Cs2CaCl4 (I4/mmm) by PET-MAD-S 1.6 (machine-learned potential) => formation energy from the elements -2.5 eV per atom
AlGa2InP4 (P3m1), tin at the indium position (Sn_In), 1 in 4 by r2SCAN => ΔE_sub 1.5 eV
Cd6SSe5 (P31m), neutral sulfur-on-selenium antisite (S_Se) (site 1 of 2), 36-atom cell by HSE06 => theoretical widest band gap in the vicinity of the Fermi level 1.633 eV, theoretical electronic gap between occupied and empty levels 1.633 eV
quaternary Heusler SnCoRhMn (110) surface, 8.6 Å film by PBEsol => work function φ 4.6 eV
NiRh3B2 (100) surface (C2/m), 10.9 Å film by HSE06 => average DOS within approximately ±0.2 eV of the Fermi level 0.549 states/eV per atom
Al4Ru5Mn (P4/mmm) by PBEsol+DMFT => largest lasting magnetic moment of any d shell in the paramagnetic regime 2.796 Bohr magnetons, largest instantaneous d-shell magnetic moment 3.153 Bohr magnetons
In3Ga2AlAs6 (Pmm2), neutral Ga vacancy, 24-atom cell by SCAN+rVV10 => theoretical electronic gap between occupied and empty levels 0.000 eV
Sr2YAg2 (P4/mbm), Au substituting for Ag, 1 in 12 by PBEsol => average DOS within approximately ±0.4 eV of the Fermi level 0.884 states/eV per atom